Simulation summary

At the PET-OMAD-S (machine-learned potential) level, ordered Mg₀.₅Zn₀.₅Te [No. 160] shows a lowest ω_opt(Γ) (< 0 if imaginary) of 38.40 1/cm.
At the rev-vdW-DF2 level, ordered Ge₀.₅Sn₀.₅C [No. 187] shows a lowest ω_opt(Γ) (< 0 if imaginary) of -194.4 1/cm.
At the SevenNet-0 (machine-learned potential) level, ordered Hg₀.₂₅Zn₀.₇₅Ba₀.₅Ca₀.₅O₂ [No. 123] shows a lowest ω_opt(Γ) (< 0 if imaginary) of -50.31 1/cm.
According to SevenNet-l3i5 (machine-learned potential), L10 PtZn (-0.5% isotropic strain within the (001) plane) has a lowest ω_opt(Γ) (< 0 if imaginary) of 135.9 1/cm.
According to PBE+D3(BJ), In3GaTe2Se2 [P3m1] (-3% uniaxial strain along [1-100]) has a lowest ω_opt(Γ) (< 0 if imaginary) of 16.40 1/cm.
According to GFN1-xTB (tight binding), ordered W₀.₂₅Mo₀.₇₅S₂ [No. 25] (remark: doubtful: it relaxed to a cell whose proportions differ from the given one's by over 8%) has a lowest ω_opt(Γ) (< 0 if imaginary) of 21.73 1/cm.
At the PET-OMat-S (machine-learned potential) level, Ga3 Mn5 [No. 193] shows a lowest ω_opt(Γ) (< 0 if imaginary) of 50.43 1/cm.
According to Stillinger-Weber (force field), ZnS [P6222] (remark: doubtful: it relaxed to a cell whose proportions differ from the given one's by over 8%) has a lowest ω_opt(Γ) (< 0 if imaginary) of 95.26 1/cm.